{"compound": "monoclinic zirconia", "system": "Bi atom occupying a Zr lattice site, μ_tot(q = 0) = 1 μB, μ_tot(q = -1) = 0 μB", "method": "HSE06 hybrid DFT", "remark": "one charge is never the lowest (negative U)", "transition level above valence band (0/-1) [eV]": 1.85, "transition level below conduction band (0/-1) [eV]": 3.44}
{"compound": "monoclinic HfO2", "space_group": "P21/c", "system": "Sc on Hf's site next to Ti on Hf's site, charge 0, spin 1/2, about C1 symmetry, nucleus: Ti with 7 O at 1.82 to 2.36 Å, part of the defect, 4.23 Å from the atom with the most spin", "method": "r2SCAN on HSE06 geometries", "remark": "not checked against measurements; a lower, rearranged state exists", "quadrupole coupling eQVzz/h of ⁴⁷Ti [MHz]": 18.1}
{"compound": "the gas-phase ligand exchange InCl3 + BBr3 → InBrCl2 + BBr2Cl", "method": "transition-state theory with Eckart tunneling on CCSD(T)//ωB97X-D3(BJ)", "remark": "not checked against measurements; overstated, as the saddle lies below the reactants; its basis overbinds saddles with such heavy atoms, so the barrier is probably too low", "log10 of the rate constant in cm³ molecule⁻¹ s⁻¹ (100 °C, high-pressure limit)": -11.5, "log10 of the rate constant in cm³ molecule⁻¹ s⁻¹ (200 °C, high-pressure limit)": -12.2, "log10 of the rate constant in cm³ molecule⁻¹ s⁻¹ (300 °C, high-pressure limit)": -12.7, "log10 of the rate constant in cm³ molecule⁻¹ s⁻¹ (400 °C, high-pressure limit)": -13.0}
{"compound": "amorphous phase of In-Ga-Zn-O with 3:2:1 cation stoichiometry", "system": "O atom (bonded to 2 In, 1 Ga and 1 Zn; 2.59 Å from the defect) at interstitial H (charge -1; as a hydroxyl; nearest metals Ga at 2.6 Å, In at 2.7 Å, In at 2.8 Å, In at 3.0 Å and In at 3.4 Å)", "method": "LAK on r2SCAN geometries", "remark": "such values missed their lab check; a learned potential made the glass; it may ionize in a larger cell; metals trap two of the electrons, and in HSE06 such forms are almost never as stable as charge +1", "quadrupole coupling C_Q of ¹⁷O [MHz]": -2.50}
{"compound": "3C-silicon carbide", "space_group": "F-43m, #216", "system": "H interstitial next to a C-site vacancy, 3C polytype, charge 0, C2v symmetry, atom: the defect's H, with 2 Si as neighbours", "method": "r2SCAN meta-GGA", "single-atom (Einstein) wavenumber (stiffest axis, with all other atoms held) [cm-1]": 1275, "single-atom (Einstein) wavenumber (middle axis, with all other atoms held) [cm-1]": 1024, "single-atom (Einstein) wavenumber (softest axis, with all other atoms held) [cm-1]": 896}
{"compound": "Br/Si(111), coverage 5.2 Br nm⁻², adsorbed on the clean 2×2 adatom/rest-atom reconstruction", "system": "reaction HBr(g) → Br(surface) + 1/2 H2(g), 1.53 nm² supercell", "method": "HSE06//r2SCAN+rVV10", "remark": "r2SCAN+rVV10 missed its lab check on metals; a rebuilt layer, which a real surface needn't reach", "mean reaction energy (from zero up to this coverage) [eV]": -1.67}
{"compound": "pristine TiN(100)", "system": "ordered monolayer of the alcohol C18H38O (R-OH → RO* + ½ H2, R = octadecyl), Γ = 4.48 molecules nm⁻², 2/cell", "method": "rev-vdW-DF2", "remark": "this kind of calculation missed its lab check", "monolayer thickness (from the uncoated surface's top atom to the molecules', not counting H) [Å]": 20.0}
{"compound": "the aqueous cleavage of the Si-O bond of SiF3-OZr(OH)3 (a cluster model of a silicate of Zr) by F⁻", "system": "3 further explicit waters, etchant at 1 mol/L, associative path", "method": "r2SCAN-D4/SMD//B3LYP-D4", "remark": "this method missed its lab check; includes the metal's uptake of water; the metal may hold too few waters; forms with a further bridge, which can be much lower, were left out", "Gibbs energy of the reactant complex relative to the separated reactants (25 °C) [kJ/mol]": -34.7, "Gibbs energy of the first transition state relative to the separated reactants (Si-F forms, 25 °C) [kJ/mol]": -31.4, "Gibbs energy of the first intermediate relative to the separated reactants (adduct, 25 °C) [kJ/mol]": -50.5, "Gibbs energy of the second transition state relative to the separated reactants (2 H transfers, 25 °C) [kJ/mol]": -25.5, "Gibbs energy of the second intermediate relative to the separated reactants (adduct, 25 °C) [kJ/mol]": -35.6, "Gibbs energy of the third transition state relative to the separated reactants (Si-O forms and H transfer, 25 °C) [kJ/mol]": -15.3}
{"compound": "amorphous phase of In-Ga-Zn-O with 1:3:2 cation stoichiometry", "system": "Zn atom (with a share of the trapped electrons; neighbours O at 1.97, 1.98 and 2.19 Å; nearest metal In at 2.62 Å; 2.77 Å from the defect) at interstitial H (charge -1; as a hydroxyl; nearest metals Zn at 2.4 Å, Ga at 2.4 Å, In at 2.7 Å, Zn at 2.8 Å and Zn at 2.8 Å)", "method": "HSE06 on r2SCAN geometries", "remark": "such values missed their lab check; a learned potential made the glass; metals trap two of the electrons, and in HSE06 such forms are almost never as stable as charge +1", "quadrupole coupling C_Q of ⁶⁷Zn [MHz]": 26.0, "field-gradient asymmetry η": 0.28}
{"compound": "amorphous phase of In-Ga-Zn-O with 2:3:1 cation stoichiometry", "system": "Zn atom (neighbours O at 1.96, 2.03, 2.03 and 2.09 Å; nearest metal Zn at 2.71 Å; 3.99 Å from the defect) at an O vacancy (charge +2; the missing O was bonded to 1 In and 2 Ga; nearest metals In at 2.0 Å, Ga at 2.3 Å, Ga at 2.5 Å, Ga at 3.5 Å and Ga at 3.7 Å)", "method": "r2SCAN meta-GGA", "remark": "not checked against measurements; a learned potential made the glass; includes a lasting rearrangement of the glass; without the cell's charged background, about 0.2 eV higher per unit of positive charge; with the core hole its sign may differ", "initial-state Zn 1s binding-energy shift (relative to its element's mean in the defect-free film) [eV]": 0.85, "initial-state Zn 1s binding-energy shift (relative to the same atom without the defect) [eV]": 0.43}
{"compound": "OH-terminated α-cristobalite SiO2(101) with 4.9 single Si-OH groups per nm²", "system": "band of the O-H stretch of OH bonded to Hf (the lower in wavenumber of 2 such; one mode per cell) at the reacting site before the step O-HfCl(OH)2* + H2O → O-Hf(OH)3* + HCl (earlier: HfCl4 binds at O-H and loses Cl as HCl, then H2O replaces the grafted group's Cl with OH, releasing HCl (twice)), 1.6 nm² surface cell", "method": "DFT (PBEsol)", "remark": "not checked against measurements", "infrared intensity (per cell, field normal to the surface) [km/mol]": 25}
{"compound": "gas-phase ligand exchange Rh(Me-amd)(CO)2 + GeH4 → RhH(CO)2 + GeH3N(C(CH3)(NCH3))(CH3)", "system": "Me-amd: N,N'-dimethylacetamidinate", "method": "PW6B95-D3(BJ)//ωB97X-D3(BJ)", "remark": "not checked against measurements; the saddle lies below the separated products", "activation enthalpy at 298 K (from separated reactants, singlet path) [kJ/mol]": 57.6}
{"compound": "vapor-phase ligand metathesis of Co(CH2CHCH2)(CO)3 with SiCl4 giving CoCl(CO)3 and SiCl3CH2CHCH2", "method": "transition-state theory with Eckart tunneling on PBE0-D3(BJ)//ωB97X-D3(BJ)", "remark": "not checked against measurements; needs a change of spin, so may be far slower; another path, which needs no crossing of spins, may set the rate", "log10 of the rate constant in cm³ molecule⁻¹ s⁻¹ (100 °C, triplet path, high-pressure limit)": -32.5, "log10 of the rate constant in cm³ molecule⁻¹ s⁻¹ (200 °C, triplet path, high-pressure limit)": -28.4, "log10 of the rate constant in cm³ molecule⁻¹ s⁻¹ (300 °C, triplet path, high-pressure limit)": -25.8, "log10 of the rate constant in cm³ molecule⁻¹ s⁻¹ (400 °C, triplet path, high-pressure limit)": -23.9}
{"compound": "InN (10-10) surface, otherwise clean", "system": "reaction H* + H* → H2(g) (recombinative desorption) at two top atoms that face each other across a trough (In-H and N-H), 1.61 nm² supercell", "method": "transition-state theory on rev-vdW-DF2//r2SCAN+rVV10", "remark": "r2SCAN+rVV10 missed its lab check on barriers", "log10 of the rate constant of crossing the barrier in s⁻¹ (400 °C)": 2.9, "log10 of the rate constant of crossing the barrier in s⁻¹ (550 °C)": 4.7, "log10 of the rate constant of crossing the barrier in s⁻¹ (700 °C)": 6.0}
{"compound": "gaseous Zr(tBu)(OMe)3", "system": "name: (tert-butyl)trimethoxozirconium", "method": "ωB97M-V//ωB97X-D3(BJ)", "remark": "not checked against measurements; the ion is at best metastable", "adiabatic electron affinity [eV]": -0.38, "anion vertical detachment energy [eV]": 0.62}
{"compound": "CoSi2", "space_group": "Fm-3m", "system": "Al on Si's site near Si on Co's site", "method": "LAK + defect scattering theory", "remark": "not checked against measurements", "residual resistivity in the dilute limit [μΩ cm per at.%]": 7.20}
{"compound": "pristine molybdenum (110) substrate", "system": "surface Mo atom (bonded to 10 Mo, and to C and Al of the adsorbate; 0.2 Å above the adsorbate-free surface's top heavy atom) beside the adsorbed product of the step AlHMe2 → AlMe2* + H*, adsorption density 0.89 nm⁻²", "method": "r2SCAN on r2SCAN+rVV10 geometries", "remark": "the product may have lower forms", "Bader charge of Mo (ground state) [e]": 0.17, "Bader charge of Mo (with the core hole, counting its charge) [e]": -0.30}
{"compound": "rutile TiO2", "space_group": "P42/mnm", "system": "Os on Ti's site, charge -1, spin 1/2, about C2h symmetry, nucleus: O with 3 Ti at 1.95 to 1.96 Å, 4.09 Å from the atom with the most spin, mean of 4 alike", "method": "PBEsol on HSE06 geometries", "isotropic ¹⁷O hyperfine coupling a [MHz]": -0.06, "axial ¹⁷O hyperfine coupling b (A∥ = a + 2b) [MHz]": -0.47, "quadrupole coupling eQVzz/h of ¹⁷O [MHz]": 1.01, "net spin on the atom (in its Voronoi cell) [electrons]": 0.003}
{"compound": "polar Pca2₁ phase of Hf0.75Zr0.25O2 with 6.25 cat.% Ge", "system": "mechanically free, single Hf23Zr7Ge2O64 SQS, monodomain, long axis as 1, polarization as 3, sign of P taken from the fluorite reference", "method": "DFT-LDA", "remark": "not checked against measurements; uncertain, as one strain is very soft", "piezoelectric constant d33 [pm/V]": -2.5, "piezoelectric constant d31 [pm/V]": -4.0, "piezoelectric constant d32 [pm/V]": -1.9, "piezoelectric constant d15 [pm/V]": -4.2, "piezoelectric constant d24 [pm/V]": 9.8}
{"compound": "C", "space_group": "Fd-3m", "system": "Be on C's site next to Sn on C's site, charge +1, spin 1/2, about Cs symmetry, nucleus: C with 3 C at 1.50 to 1.52 Å and 1 Sn at 2.00 Å, with the most spin, mean of 2 alike", "method": "r2SCAN on HSE06 geometries", "remark": "in a test radical the isotropic part was over 25% off the all-electron value", "isotropic ¹³C hyperfine coupling a [MHz]": 33.7, "axial ¹³C hyperfine coupling b (A∥ = a + 2b) [MHz]": 20.4}
{"compound": "monoclinic (P21/c) HfO2 with Ca on 3.12% of the cation sites and W on 3.12% of the cation sites", "system": "stress-free, one quasi-random Hf30CaWO64 cell", "method": "DFT (PBEsol)", "remark": "not checked against measurements", "energy relative to the polar Pca21 phase [meV per formula unit]": -55.0}
{"compound": "Nb (niobium)", "space_group": "Im-3m, #229", "system": "F interstitial, preferred site, F with 6 Nb nearest neighbors, HF as F source and H2 as by-product", "method": "r2SCAN meta-GGA", "remark": "not checked against measurements", "solution energy (without zero-point energy) [eV]": 0.48, "solution energy (with zero-point energy) [eV]": 0.42}
{"compound": "In2O3 (Ia-3) with Se on 1.04% of the O sites (4.8×10²⁰ cm⁻³)", "system": "periodic array of neutral dopants, at the undoped r2SCAN lattice, site symmetry 1", "method": "r2SCAN meta-GGA", "remark": "not checked against measurements", "mean nearest-neighbor distance of Se [Å]": 2.497, "shortest nearest-neighbor distance of Se [Å]": 2.415, "longest nearest-neighbor distance of Se [Å]": 2.571, "displacement of Se from the lattice site [Å]": 0.31, "mean nearest-neighbor distance of the replaced atom in the undoped host [Å]": 2.188}
{"compound": "pristine aluminum (111) substrate", "system": "C atom (bonded to O and 2 C) of intact adsorbed hexafluoroacetylacetone (enol), adsorption density 0.91 nm⁻²", "method": "PBEsol ΔSCF on r2SCAN+rVV10 geometries", "remark": "not checked against measurements", "core-level C 1s binding-energy shift (relative to C bonded to O and 2 C in gaseous Hhfac, 1.23, 1.43 and 1.54 Å from its heavy neighbours, after adding the adsorbate-free surface's work function) [eV]": -4.18}